Computed values

Calculations on RbK4CuO2S [P4/mmm] with HISS+SOC yield a calculated band gap of 3.24 eV.
Calculations on the lead mercury sulfide Pb2HgS3 [C2/m] with AM05 yield a calculated band gap of 0.25 eV.
With DFT-HSE06, we obtain for Hf4NbMoC6 [C2/m] a calculated band gap of 0.00 eV.
With M05-2X, we obtain for stannite-type copper zinc germanium sulfide a calculated band gap of 4.46 eV. As measured, Cu2ZnGeS4 (I-42m) has a band gap of 2.25 eV (stannite, 300 K, direct).
Calculations on Li2ZnSnSe2Te2 [C2] with B3PW91 yield a calculated band gap of 1.99 eV.
Calculations on pyrochlore lutetium titanate [Fd-3m] (+1% uniaxial strain along [001]) with DFT-HSE06 yield a calculated band gap of 4.30 eV.
Calculations on ordered ZnS0.5Se0.5 [P3m1] (+2.25% uniaxial strain along [0001]) with PBE0 yield a calculated band gap of 3.17 eV.
With WC, we obtain for dicobalt carbide [Pnnm] (-2.25% biaxial strain in the (001) plane, other dimensions held) a calculated band gap of 0.00 eV.
With PBEsol+D3, we obtain for Al3As2Sb [P3m1] (+2% biaxial strain in the (0001) plane, other dimensions held) a calculated band gap of 0.62 eV.
With DFT-HSE06, we obtain for the Mo-Ir-Al compound MoIr2Al [P4/mmm] (on the lattice of MoNi2Al) a calculated band gap of 0.00 eV.
With DFT-r2SCAN, we obtain for Cs2PbClI3Br2 [Fmm2] a calculated band gap of 0.00 eV.
With DFT-HSE06, we obtain for the Hf-Sn compound Hf3Sn [Pm-3n] (on the lattice of Nb3Sn) a calculated band gap of 0.00 eV.
Calculations on WMo2STe3Se2 [Cm] (-3% biaxial strain in the (001) plane) with r2SCAN+SOC yield a calculated band gap of 0.93 eV.
Calculations on CdHfO3 [Cmcm] with DFT-r2SCAN yield a calculated band gap of 3.21 eV.
Calculations on the calcium yttrium sulfide CaYS2 [P4/mmm] with LAK yield a calculated band gap of 0.00 eV.
Calculations on ordered AlAs0.8Sb0.2 [I-4m2] with DFT-PBEsol yield a calculated band gap of 1.04 eV.